Computed values

We ran DFT (r2SCAN) on the Cr(2p) photoemission peak of C15 NbCr2 (reference: chromium, in space group 229) and found that its XPS binding energy referenced to EF is 574.05 eV, its ΔBE is -0.21 eV, its initial-state CLS is -0.18 eV and its relaxation contribution to the binding energy shift is -0.03 eV.

When the Ag 3d core level of Sc10RuAg3 (P63/mmc) (reference: silver, in space group 225) is calculated with DFT (r2SCAN), the XPS binding energy referenced to EF is 368.70 eV, the ΔBE is 0.40 eV, the initial-state CLS is 0.77 eV and the relaxation contribution to the binding energy shift is -0.37 eV.

We ran DFT (r2SCAN) on the Ta(4f) photoemission peak of A15 Ta3Sn (reference: tantalum, in space group 229) and found that its XPS binding energy referenced to EF is 22.07 eV, its ΔBE is 0.47 eV, its initial-state CLS is 0.46 eV and its relaxation contribution to the binding energy shift is 0.00 eV.

We ran hybrid DFT (HSE06) on the Y(3d5/2) photoemission peak of hexagonal yttrium disilicide (YSi2) (P6/mmm) and found that its XPS binding energy referenced to EF is 155.29 eV.

When the In 3d core level of Zr4Fe2In5 (P2/m) (reference: indium, in space group 139) is calculated with DFT (r2SCAN), the XPS binding energy referenced to EF is 443.56 eV, the ΔBE is -0.34 eV, the initial-state CLS is -0.33 eV and the relaxation contribution to the binding energy shift is -0.01 eV.

We ran hybrid DFT (HSE06) on the Mo 3d5/2 core level of MoAl5 (P6322) and found that its XPS binding energy referenced to EF is 226.14 eV.

We ran DFT (r2SCAN) on the Cu(2p) photoemission peak of orthorhombic Cu2SnTe3 (Imm2) (reference: copper, in space group 225) and found that its XPS binding energy referenced to EF is 932.95 eV, its ΔBE is 0.25 eV, its initial-state CLS is -0.46 eV and its relaxation contribution to the binding energy shift is 0.71 eV.

We ran DFT (r2SCAN) on the Ti 2p core level of TiWN2 (P4/mmm) (reference: titanium, in space group 194) and found that its XPS binding energy referenced to EF is 454.78 eV, its ΔBE is 0.98 eV, its initial-state CLS is 1.17 eV and its relaxation contribution to the binding energy shift is -0.19 eV.

When the In(3d) photoemission peak of tetragonal Sc2RuIn (P4/mmm) (reference: indium, in space group 139) is calculated with DFT (r2SCAN), the XPS binding energy referenced to EF is 443.61 eV, the ΔBE is -0.29 eV, the initial-state CLS is -0.24 eV and the relaxation contribution to the binding energy shift is -0.05 eV.

When the Sb 3d core level of hexagonal Sb2Te (P-3m1) (reference: antimony, in space group 166) is calculated with DFT (r2SCAN), the XPS binding energy referenced to EF is 528.43 eV, the ΔBE is 0.23 eV, the initial-state CLS is 0.10 eV and the relaxation contribution to the binding energy shift is 0.13 eV.

We ran DFT (r2SCAN) on the O(1s) photoemission peak of paramontroseite vanadium(IV) oxide (reference: IrO2, in space group 136) and found that its XPS binding energy referenced to EF is 529.08 eV, its ΔBE is -0.92 eV, its initial-state CLS is -1.00 eV and its relaxation contribution to the binding energy shift is 0.09 eV.

When the Ta(4f) photoemission peak of cubic Ta3Al2C (P4132) (reference: tantalum, in space group 229) is calculated with DFT (r2SCAN), the XPS binding energy referenced to EF is 22.68 eV, the ΔBE is 1.08 eV, the initial-state CLS is 0.91 eV and the relaxation contribution to the binding energy shift is 0.18 eV.

When the Ag(3d5/2) photoemission peak of rhombohedral AgMnIn4S8 (R3m) is calculated with hybrid DFT (HSE06), the XPS binding energy referenced to EF is 364.69 eV.

When the Ge(3d) photoemission peak of A15 triniobium germanide (reference: germanium, in space group 227) is calculated with DFT (r2SCAN), the XPS binding energy referenced to EF is 28.48 eV, the ΔBE is -0.88 eV, the initial-state CLS is -0.62 eV and the relaxation contribution to the binding energy shift is -0.26 eV.

When the Co 2p core level of CoGaGe (P4/nmm) (reference: CoTe2, in space group 164) is calculated with DFT (r2SCAN), the XPS binding energy referenced to EF is 778.15 eV, the ΔBE is 0.09 eV, the initial-state CLS is 0.19 eV and the relaxation contribution to the binding energy shift is -0.10 eV.

When the Ir(4f) photoemission peak of orthorhombic SrIrIn2 (Cmcm) (reference: iridium, in space group 225) is calculated with DFT (r2SCAN), the XPS binding energy referenced to EF is 59.20 eV, the ΔBE is -1.60 eV, the initial-state CLS is -1.83 eV and the relaxation contribution to the binding energy shift is 0.23 eV.

When the Sc(2p3/2) photoemission peak of hexagonal ScAuGe (P63mc) is calculated with hybrid DFT (HSE06), the XPS binding energy referenced to EF is 398.64 eV.

When the Si(2p3/2) photoemission peak of MnP-type iridium monosilicide is calculated with hybrid DFT (HSE06), the XPS binding energy referenced to EF is 99.44 eV.

We ran DFT (r2SCAN) on the Y(3d) photoemission peak of hexagonal YCuSi (P63/mmc) (reference: yttrium, in space group 194) and found that its XPS binding energy referenced to EF is 156.05 eV, its ΔBE is 0.25 eV, its initial-state CLS is -0.08 eV and its relaxation contribution to the binding energy shift is 0.32 eV.

When the Co(2p) photoemission peak of Heusler Co2MnGe (reference: CoTe2, in space group 164) is calculated with DFT (r2SCAN), the XPS binding energy referenced to EF is 778.15 eV, the ΔBE is 0.09 eV, the initial-state CLS is 0.13 eV and the relaxation contribution to the binding energy shift is -0.05 eV.

We ran DFT (r2SCAN) on the Ru(3d) photoemission peak of monoclinic La2RuZn (P21/m) (reference: ruthenium, in space group 194) and found that its XPS binding energy referenced to EF is 278.81 eV, its ΔBE is -1.19 eV, its initial-state CLS is -1.39 eV and its relaxation contribution to the binding energy shift is 0.20 eV.

We ran hybrid DFT (HSE06) on the Ba(3d5/2) photoemission peak of rhombohedral Li2BaMg2Si2 (R-3m) (remark: The crystal has few states at the Fermi level, so the lifted electron may raise that level in the supercell, and the energy with it. In r2SCAN such crystals' lines lay up to 0.8 eV above those with the electron taken out) and found that its XPS binding energy referenced to EF is 776.19 eV.

We ran DFT (r2SCAN) on the Si 2p core level of C40 TaSi2 (P6222) (reference: silicon, in space group 227) and found that its XPS binding energy referenced to EF is 99.24 eV, its ΔBE is 0.45 eV, its initial-state CLS is 0.75 eV and its relaxation contribution to the binding energy shift is -0.30 eV.

When the O(1s) photoemission peak of antiperovskite Ba3SnO (Pm-3m) (reference: IrO2, in space group 136) is calculated with DFT (r2SCAN), the XPS binding energy referenced to EF is 529.56 eV, the ΔBE is -0.44 eV, the initial-state CLS is -1.15 eV and the relaxation contribution to the binding energy shift is 0.70 eV.

We ran hybrid DFT (HSE06) on the Ca(2p3/2) photoemission peak of orthorhombic CaRh2Ga3 (Cmcm) and found that its XPS binding energy referenced to EF is 345.22 eV.

When the Al(2p) photoemission peak of monoclinic Co2Al9 (P21/c) (reference: aluminium, in space group 225) is calculated with DFT (r2SCAN), the XPS binding energy referenced to EF is 72.41 eV, the ΔBE is -0.29 eV, the initial-state CLS is -0.48 eV and the relaxation contribution to the binding energy shift is 0.19 eV.

We ran DFT (r2SCAN) on the Ba 3d core level of BaPtSi (P213) (reference: barium, in space group 229) and found that its XPS binding energy referenced to EF is 779.67 eV, its ΔBE is -0.83 eV, its initial-state CLS is -1.39 eV and its relaxation contribution to the binding energy shift is 0.56 eV.

We ran hybrid DFT (HSE06) on the Y(3d5/2) photoemission peak of orthorhombic Y2B3C2 (Cmmm) and found that its XPS binding energy referenced to EF is 154.43 eV.

When the Ta(4f) photoemission peak of anti-CdI2-type ditantalum carbide (reference: tantalum, in space group 229) is calculated with DFT (r2SCAN), the XPS binding energy referenced to EF is 22.82 eV, the ΔBE is 1.22 eV, the initial-state CLS is 0.94 eV and the relaxation contribution to the binding energy shift is 0.27 eV.

When the Mo 3d core level of W7Mo (Im-3m) (reference: molybdenum, in space group 229) is calculated with DFT (r2SCAN), the XPS binding energy referenced to EF is 227.86 eV, the ΔBE is -0.04 eV, the initial-state CLS is -0.06 eV and the relaxation contribution to the binding energy shift is 0.01 eV.

We ran DFT (r2SCAN) on the P 2p core level of AgPSe (Pnma) (reference: CoP, in space group 62) and found that its XPS binding energy referenced to EF is 129.85 eV, its ΔBE is 0.35 eV, its initial-state CLS is 0.31 eV and its relaxation contribution to the binding energy shift is 0.04 eV.

When the Cu(2p) photoemission peak of lautite (CuAsS) (reference: copper, in space group 225) is calculated with DFT (r2SCAN), the XPS binding energy referenced to EF is 933.07 eV, the ΔBE is 0.37 eV, the initial-state CLS is -0.24 eV and the relaxation contribution to the binding energy shift is 0.61 eV.